r²SCAN+D3(BJ)-ATM gives Cu2GaAlO4 (P-3m1) a formation energy from the elements of -1.9 eV per atom.
SevenNet-l3i5 (machine-learned potential) predicts that a sheet of MoReS4 (Cm) (1 layer) (remark: doubtful: it includes the strain energy of another functional's geometry) has a formation energy from the elements of -0.7 eV per atom.
PBE+D3(BJ) predicts that HfTaS2Se2 (P2/m) has a formation energy from the elements of -1.2 eV per atom.
r²SCAN+D3(BJ) gives a 2D slab of NbWSe4 (Cm, monoclinic) (1 layer) a formation energy from the elements of -0.7 eV per atom.
PET-OMAD-S (machine-learned potential) gives SnSi3 (P3m1) a formation energy from the elements of 0.1 eV per atom.
PET-OMat-S+D3(BJ) (machine-learned potential) gives TaIrTe4 (Pmn2_1, orthorhombic) a formation energy from the elements of -0.4 eV per atom.
PET-MAD-S 1.6 (machine-learned potential) predicts that Ti4Nb2C3N3 (Pm, monoclinic) has a formation energy from the elements of -1.3 eV per atom.
r²SCAN predicts that ordered Si0.875Ge0.125 (R3, rhombohedral) has a formation energy from the elements of 0.2 eV per atom.
revPBE predicts that BaCd2SbBi (P3m1, trigonal) (remark: doubtful: it includes the strain energy of another functional's geometry) has a formation energy from the elements of -0.5 eV per atom.
MACE-MPA-0 (machine-learned potential) gives fluorite-type NiSi2 a formation energy from the elements of -0.4 eV per atom. Measurements on it find a formation enthalpy of -86.5 kJ/mol (298 K).
GGA-PBEsol predicts that Ti2VMoSi8 (C222, orthorhombic) has a formation energy from the elements of -0.6 eV per atom.
GGA-PBEsol gives CrNbO4 (I-4m2, tetragonal) a formation energy from the elements of -2.4 eV per atom.